First-principles data

Within PBEsol, the V$_{\mathrm{Zr}}^{0}$ defect in a sheet of HfZrS$_{3}$Te (36-site supercell, all Δμ = 0 relative to the elemental phases) is found to have a formation energy of 5.9 eV.